DFT results

4H-CSi, P_{C}–O_{C}, 4H polytype, charge +1, C1 symmetry, atom: the defect's O, with 2 Si as neighbours by PBEsol at r2SCAN's lattice → ωE (stiffest axis, all other atoms clamped) 745 1/cm
diamond-cubic Ge, P_{Ge} center, at the measured lattice, charge +1, Td symmetry, atom: the defect's P, with 4 Ge as neighbours by DFT (r2SCAN) → ωE (stiffest axis, all other atoms clamped) 308 1/cm, second-highest vibrational wavenumber from the single-atom partial Hessian (all other atoms frozen) 308 1/cm, single-atom vibrational frequency in the softest direction with all other atoms frozen 308 1/cm
monoclinic HfO2 (P21/c), interstitial Li, charge +1, C1 symmetry, atom: the defect's Li, with 5 O and 2 Hf as neighbours by DFT (r2SCAN) → ωE (stiffest axis, all other atoms clamped) 704 1/cm, second-highest vibrational wavenumber from the single-atom partial Hessian (all other atoms frozen) 507 1/cm, single-atom vibrational frequency in the softest direction with all other atoms frozen 250 1/cm
wurtzite AlN, Zr_{Al}–O_{N}, charge 0, Cs symmetry, atom: the defect's O, with 3 Al and 1 Zr as neighbours by RPBE at r2SCAN's lattice (remark: the ground state's spin is unsure) → ωE (stiffest axis, all other atoms clamped) 600 1/cm